Yb2O2CN2 (P-3m1) was studied in r²SCAN, where its other spins edge below the valence band top equals 0.25 eV and its other spins edge above the conduction band bottom equals 3.56 eV. Within r²SCAN, Sn9CaSr2 (P4/mmm) is found to have an elastic constant (C11) of 76.4 GPa, an elastic constant (C12) of 32.4 GPa, an elastic constant (C13) of 31.2 GPa, an elastic constant (C33) of 76.0 GPa, an elastic constant (C44) of 29.1 GPa and an elastic constant (C66) of 30.9 GPa. NO2IrF6 (Cmmm) was studied in r2SCAN+rVV10, where its nearest neighbours (N–O) equals 1.12 Å and its nearest neighbours (Ir–F) equals 1.85 Å. Within r²SCAN, YbRbO2 (R-3m) is found to have a bulk over shear modulus of 1.67, a longitudinal sound speed of 4.72 km/s, a transverse sound speed of 2.72 km/s, a mean sound speed of 3.02 km/s, a Debye temperature of 354 K and a minimum lattice thermal conductivity of 0.87 W/(m K). Within r²SCAN, Mn2CeLaSb2O2 (P4mm) is found to have a hole mass (in the ab plane) of 6.2 m_e. AgI2Cl4 (Imm2) was studied in r2SCAN+rVV10, where its magnetisation equals 0.007 T and its spin polarisation at Fermi level equals -46 %. Within r2SCAN+rVV10, BiIBr4 (C2/c) is found to have an electrons per atom (filled shells, Bi 6s) of 2.0, a band centre from the valence band top (filled shells, Bi 6s) of -9.98 eV, an electrons per atom (filled shells, Bi 6p) of 2.0, an electrons per atom (filled shells, I 5p) of 4.9, a band centre from the valence band top (filled shells, I 5p) of -1.67 eV and an electrons per atom (filled shells, Br 4p) of 5.3. TlGeVTe3 (P21/m) was studied in r2SCAN+rVV10, where its calculated band gap with spin-orbit coupling equals 0.00 eV. Ga4Mg3 (Immm) was studied in r²SCAN, where its wavelength (dip in reflectance) equals 660 nm and its reflectance (dip in reflectance) equals 79 %. Within r²SCAN, Pd6Si (Cmcm) is found to have an absorption of a small sphere in water (400 to 700 nm) of 16 μm²/μm³ and an absorption of a small sphere in water (700 to 1350 nm) of 4.2 μm²/μm³. Within r²SCAN, Hf3Fe2Co7 (R-3m) is found to have a formation energy of -0.20 eV/atom. RhSc2Si (Amm2) was studied in r²SCAN (remark: metallic, and in good metals electrons carry most of the heat), where its bulk over shear modulus equals 2.47, its longitudinal sound speed equals 5.61 km/s, its transverse sound speed equals 2.88 km/s, its mean sound speed equals 3.22 km/s, its Debye temperature equals 366 K and its minimum lattice thermal conductivity equals 0.92 W/(m K).